Calculated properties

Formula, Symmetry, Case, Method, Remark, Result
the reaction cyclo[C(CH2CH3)CH2CH2CH2CH]* → cyclo[C(CH2CH3)CH2CH2CHCH]* + H* on Al/Ir-terminated IrAl(110), -, -, optB88-vdW//rev-vdW-DF2, the same calculation in rev-vdW-DF2 missed its lab check, transition-state energy relative to the adsorbed reactant 0.83 eV; ETS − E(gas-phase reactant) -0.35 eV
"attack by H2O2, with retention of its O–O bond, that ruptures the Zr–O bond of a Zr(OH)2F-OZr(OH)3 cluster representing ZrO2 in aqueous medium", -, "3 extra explicit H2O, [etchant] = 1 M, incoming ligand coordinates to the metal first", ωB97M-V/SMD//B3LYP-D4, "this method missed its lab check; includes the metal's uptake of water; the metal may hold too few waters; forms with a further bridge, which can be much lower, were left out", "E_elec(RC) rel. to isolated reactants -129.1 kJ mol⁻¹; electronic energy of intermediate I1 (bond retained, non-aqua ligand newly attached to the metal) measured from the separated-reactant limit -129.3 kJ mol⁻¹; electronic energy of TS2 (H transfer) relative to the separated reactants -119.1 kJ mol⁻¹; second-intermediate electronic energy (bond not yet cleaved, incoming non-water group coordinated to the metal, zero at infinitely separated reactants) -167.5 kJ mol⁻¹; third-step (Zr–O bond scission) transition-state electronic energy relative to the reactants at infinite separation -84.7 kJ mol⁻¹; electronic energy of the post-reactive complex measured from the reactants at infinite separation -129.6 kJ mol⁻¹"
O-vacancy defect near the interface of an amorphous HfO2 film on amorphous SiO2, -, "2.0 Å into the amorphous HfO2 from interface 1, total charge 0, reaction: among the atoms of the O vacancy + H2, a step that breaks Hf-H, Hf-O, Hf-H, Hf-O, Hf-O and Hf-H and forms Hf-O, Hf-H, Hf-O, Hf-O, Hf-O, Hf-O, Hf-H, Hf-H and O-Si", HSE06, one path at one site in one model; may include a change elsewhere in the stack; the start differs between HSE06 and r2SCAN; not checked against measurements, energy of the initial state with respect to the neutral site plus free H2 -0.53 eV
H-covered Ge(110), -, "reaction SiCl2(g) + H* → SiHCl2* (insertion in a surface bond) at a surface Ge atom, 1.36 nm² supercell", rev-vdW-DF2//r²SCAN+rVV10, not checked against measurements, Ea from the adsorbed state 0.72 eV; transition-state energy relative to the separated reactants 0.13 eV; reverse activation barrier Ea(rev) 1.90 eV
dissociative ionization of gaseous ZrH by electron impact to form Zr⁺ + H + 2 e⁻, -, -, CCSD(T)//ωB97X-D3(BJ), not checked against measurements; a ground state's spin is unsure; an atom's spin-orbit lowering may be too small, thermodynamic threshold (T = 0 K) 8.98 eV
amorphous InGaZnO4 (cooled at 3 K/ps), -, "Ga atom (bonded to 5 O; to 4 O without the defect; 3.96 Å from the defect) at an O vacancy (charge +2; the missing O was bonded to 3 In; nearest metals In at 2.2 Å, In at 2.3 Å, In at 2.4 Å, Zn at 2.8 Å and Ga at 3.4 Å)", r2SCAN, such values missed their lab check; a learned potential made the glass; includes a lasting rearrangement of the glass, gallium-71 quadrupolar coupling C_Q -10.0 MHz; asymmetry parameter of the nuclear quadrupole interaction 0.74
Fe grown pseudomorphically on Nb(110), -, -, r²SCAN+rVV10, this method missed its lab check on wetting, "formation energy per atom of monolayer 1 relative to the unstrained bulk metal (negative = wetting) 0.32 eV; layer 2 addition energy per atom, relative to the equilibrium bulk metal 0.13 eV; layer 3 addition energy per atom, relative to the equilibrium bulk metal 0.34 eV; surface energy change Δγ at 1 ML, with the film metal referenced to its bulk 0.66 J m-2; Eb(1 ML) = (E_slab + N E_atom − EML/slab)/N 4.57 eV; energy change per atom on swapping the first monolayer with the substrate's outermost layer 0.12 eV"
the gas-phase dissociative electron attachment e⁻ + CH2OMe → CH3OCH⁻ + H, -, parent molecule: methoxymethyl radical, CCSD(T)//ωB97X-D3(BJ), not checked against measurements, thermodynamic threshold (T = 0 K) 3.70 eV
amorphous SiBCN network in which 8% of the atoms are hydrogen (simulation cell Si28B24N54C8H10), -, "reaction Si-C + HF → Si-F + H-C of one molecule with one Si-C bond, for one 1.9 Å Si–C bond selected for low transition-state energy, attacked Si coordinated by 3 N and 1 C, leaving C by 2 B and 2 Si, at 91°, 109° and 118° to the breaking bond", PBE0-D3(BJ) on r²SCAN+rVV10 geometries, the glass is a bond-switching model; this glass's gap and easiest reactions may be those of defects, computed zone-center band gap of the bare supercell before adding the molecule 4.30 eV
θ-tantalum nitride, "P-6m2, hexagonal", "Va_Ta-mediated Ga_Ta diffusion, path: the lowest for long-range travel within one plane", PBEsol, a rival form or path lies close; not checked against measurements, "lowest principal value of the migration dipole tensor, P_saddle − ⟨P_ground⟩ with the ground state averaged over its orientations (positive when it dilates the lattice) 3.1 eV; middle eigenvalue of ΔP = P_saddle − ⟨P_ground state⟩, with ⟨ ⟩ the average over orientations (positive for lattice expansion) 11.1 eV; max. principal value of the migration dipole tensor, transition state minus orientational average of the ground state (> 0 for expansion) 11.7 eV"
titanium disilicide, "Cmcm, orthorhombic", "substitutional O (O_Si) in the off-centre configuration, Si (4c), 1NN: Si, 2.51 Å", r2SCAN, -, defect relaxation volume (216-site supercell) 3.3 Å³; nearest defect atom–Si distance 1.67 Å; displacement of the O defect atom from its site center 1.47 Å; QTAIM charge of the O defect atom -1.55 e
"In-Ga-Zn oxide (amorphous, 3:1:1 metal atomic ratio)", -, "Zn atom (bonded to 4 O; 2.74 Å from the defect) at an O vacancy (charge +2; the missing O was bonded to 1 In and 3 Zn; nearest metals Zn at 2.2 Å, Zn at 2.6 Å, In at 2.7 Å, Zn at 2.7 Å and Zn at 3.3 Å)", LAK on r²SCAN geometries, such values missed their lab check; a learned potential made the glass, zinc-67 quadrupolar coupling C_Q 26.0 MHz
adsorbed [Ru(acac)3] on the (10-11) surface of ruthenium, -, acac: acetylacetonate, rev-vdW-DF2, "close to its periodic image, so may depend on the cell's size", "nearest-neighbor distance from adsorbate Ru to surface Ru 2.63 Å; d(C_ads–Ru_surf), shortest 2.18 Å; d(O_ads–Ru_surf), shortest 2.05 Å; d(H_ads–Ru_surf), shortest 1.88 Å; d_max(C-C) within the adsorbate 1.52 Å; longest ruthenium-oxygen bond length in the adsorbate 2.09 Å"
amorphous Al2O3 with 7.2 OH per nm², -, "MoO2Cl2 adsorbed on a full inhibitor layer of methanesulfonic acid (bound by MeSO3H + OH* → CH3SO3* + H2O; 3.6 per nm²), 1.11 nm² cell, gas at 10 Pa", transition-state theory on HSE06-D3(BJ)//r²SCAN+rVV10, not checked against measurements; one patch of a glass that a learned potential made; the slab has a lower form; with estimated vibrations, "log10(equilibrium coverage) of the molecularly adsorbed species at 400 °C, as a fraction of sites and with reactions neglected -6.5"
SiH2CH2CHCH2 adsorbate on the Co/Si-terminated CoSi(100) facet, -, -, optB88-vdW//rev-vdW-DF2, the same calculation in rev-vdW-DF2 missed its lab check, "formation energy referenced to gas-phase CH4, SiH4 and H2 0.76 eV"
gaseous NbF4(NCO), -, name: tetrafluoro(isocyanato)niobium, ωB97M-V without VV10//ωB97X-D3(BJ), not checked against measurements, mean static electronic polarisability 9.73 Å³
"In-Ga-Zn oxide (amorphous, 2:3:1 metal atomic ratio)", -, "Zn atom (bonded to 4 O at 1.91 to 2.11 Å), melt-quench model no. 2, without defects", HSE06 on r²SCAN geometries, such values missed their lab check; a learned potential made the glass, zinc-67 quadrupolar coupling C_Q 15.7 MHz
Y-doped wurtzite Zn0.67Mg0.33O with Y on 12.5% of cation sites and charge-compensating vacancies on 6.25% of cation sites, -, "zero stress, one Zn23Mg16Y6O48 special quasirandom structure (SQS)", r²SCAN+rVV10, not checked against measurements, a-axis lattice parameter 3.336 Å; c-axis lattice parameter 4.990 Å
the gas-phase reaction InH2(vinyl) → InH + C2H4, -, -, PBE0-D3(BJ), not checked against measurements, "one-step enthalpy of the transition state relative to the reactants at 298 K 212.7 kJ mol⁻¹; single-step entropy of activation, ΔS‡, at 298 K and 1 bar 4 J/(mol K)"
alpha-quartz SiO2, P3221, "As on Si's site next to a vacancy of O, charge 0, spin 1/2, about C1 symmetry, nucleus: O with 1 Si at 1.62 Å and 1 As at 1.77 Å, 3.42 Å from the atom with the most spin", r²SCAN on HSE06 geometries, -, CQ(¹⁷O) -7.14 MHz; net spin within the atom's Voronoi cell 0.007 electrons
Ca-doped monoclinic HfO2 (P21/c) with Ca on 3.12% of cation sites and charge-compensating vacancies on 1.56% of O sites, -, "Hf31CaO63 SQS supercell, one configuration, matched to the polar phase's (001) plane at -1% biaxial strain, own lowest-energy orientation", r2SCAN, not checked against measurements, "average clamped static dielectric constant 17.0; out-of-plane static permittivity at fixed strain, long axis along the film normal and twofold axis in plane 14.7; mean electronic dielectric constant 4.52; smallest principal value of εr^S (static) 14.3; middle principal static relative permittivity at fixed strain 18.2; maximum principal static dielectric constant, strain-clamped 18.5"
fragmentation of gaseous SnFCl2⁺ to SnFCl⁺ and a neutral Cl atom, -, -, ωB97M-V//ωB97X-D3(BJ), not checked against measurements, dissociation energy at 0 K 3.09 eV
step in which adsorbed Sc(CH3)Cl2 and adsorbed H react to give adsorbed ScCl2 and adsorbed CH4 on Al/Sc-terminated Al3Sc(111), -, -, rev-vdW-DF2, this method puts whole depositions too far uphill, "surface reaction energy ΔE, each adsorbate in its own cell 0.03 eV"
"(Y, Al) co-substituted perovskite CaTiO3 (2 Y on Ca sites and 2 Al on Ti sites per 8 formula units)", -, "one SQS supercell relaxed to zero stress, P1 symmetry, pseudocubic a ≤ b ≤ c", PBEsol, the same calculation in PBEsol on the r2SCAN+rVV10 structure missed its lab check, ε∞ along a 5.56; high-frequency relative permittivity ε∞ in the b direction 5.59; ε^∞_cc 5.53
HZO, "Pc, monoclinic", "substitutional C on the O site, polar orthorhombic phase, Hf and Zr in alternate (001) planes, charge +3, spin 1/2, on the O site with 2 Hf and 2 Zr at a mean 2.19 Å, about C1 symmetry, nucleus: Hf with 6 O at 2.03 to 2.29 Å and 1 C at 2.26 Å, 2.26 Å from the atom with the most spin", PBEsol on HSE06 geometries, -, net spin within the atom's Voronoi cell 0.075 electrons
GaN(0001) with adsorbed H, -, "reaction GaCl(g) + H* → GaHCl* (insertion in a surface bond) at a surface Ga atom, 75% H coverage of the top-layer atoms, lateral cell area 1.05 nm²", transition-state theory on r²SCAN+rVV10, not checked against measurements, "log10 of the gas-surface reaction rate in s⁻¹ per free site at a reactant gas pressure of 1 Torr and 700 °C 1.6; log10 of the gas-surface reaction rate in s⁻¹ per free site at a reactant gas pressure of 1 Torr and 900 °C 1.7; log10 of the gas-surface reaction rate in s⁻¹ per free site at a reactant gas pressure of 1 Torr and 1100 °C 1.8; log10 of the surface reaction rate constant in s⁻¹, starting from the adsorbed state, at 700 °C 3.4; log10 of the surface reaction rate constant in s⁻¹, starting from the adsorbed state, at 900 °C 5.0; log10 of the surface reaction rate constant in s⁻¹, starting from the adsorbed state, at 1100 °C 6.2"
gas-phase fragmentation of the CoBr(CO)⁻ anion to Co(CO)⁻ and atomic bromine, -, -, ωB97M-V//ωB97X-D3(BJ), "not checked against measurements; unsure, as CCSD(T) disagrees; spin-contaminated", dissociation energy at 0 K 5.15 eV
carbon, "Fd-3m, cubic", "S interstitial migration, path: the lowest for long-range travel, charge 0", PBEsol, -, migration barrier 3.65 eV
amorphous In-Ga mixed oxide with a molar In-to-Ga ratio of 1:5, -, "Ga atom (neighbours O at 1.89, 1.92, 2.01 and 2.08 Å; H at 1.53 Å; nearest metal Ga at 2.77 Å; 1.53 Å from the defect) at an O vacancy holding two H (charge 0; as two H on metals; the missing O was bonded to 3 Ga; nearest metals Ga at 2.0 Å, Ga at 2.0 Å, Ga at 2.5 Å, Ga at 3.2 Å and Ga at 3.6 Å)", HSE06 ΔSCF on r²SCAN geometries, not checked against measurements; a learned potential made the glass, Ga 2p core-level shift (CLS) from the mean Ga binding energy in the pristine film -0.68 eV
m-zirconia, -, "substitutional C on the O site adjacent to H in an interstitial position, charge -1, on the O site with 4 Zr at 2.15 to 2.27 Å, atom: Zr with 6 O at 2.04 to 2.34 Å, 1 C at 2.19 Å and 1 H at 2.22 Å, 2.2 Å from the defect", PBEsol ΔSCF on r²SCAN geometries, "such values missed their lab check, which had only other elements", change in zirconium 3d binding energy from its perfect-crystal value -0.92 eV
AlOs, "Pm-3m, cubic", Cl interstitial migration, r²SCAN + harmonic transition-state theory, "not checked against measurements; the small cell strains the saddle, raising its energy; the barrier differs much at the rougher settings that chose the path; most of the impurity would be trapped at vacancies, so a measured diffusivity would be lower", common logarithm of the diffusion constant in m² s⁻¹ at 100 °C -20.5; common logarithm of the diffusion constant in m² s⁻¹ at 400 °C -14.2; common logarithm of the diffusion constant in m² s⁻¹ at 800 °C -11.3; apparent activation energy of the diffusion coefficient at 400 °C 1.05 eV; log10 of the diffusion pre-exponential factor D0 (m²/s) at 400 °C -6.4
the second intermediate in the aqueous cleavage of the Si-H bond of Si(OSiH3)3-H (a cluster model of silicon's native oxide) by OH⁻, -, "3 further explicit waters, etchant at 1 mol/L, associative path; at this point: with the bond broken and a new group on the center", B3LYP-D4/C-PCM, -, internuclear distance of the scissile Si–H bond to the leaving group 4.370 Å